First-principles data

Compound; Space group; Case; Functional; Remark; Result
orthorhombic VMg₂N₃; Cmc2₁, no. 36; point defect Hᵢ; DD-RSH-CAM; -; "ε(0/+1) − E_v 2.05 eV; E_c − ε(0/+1) 1.69 eV"
monoclinic HfO₂; P2₁/c, no. 14; C(O)–Ba(Hf) complex; HSE; "Ba_Hf–C_O(-1) is lower with its parts further apart; Ba_Hf–C_O(-2) is lower with its parts further apart"; "ε(-2/-1) − E_v 3.54 eV; E_c − ε(-2/-1) 2.18 eV"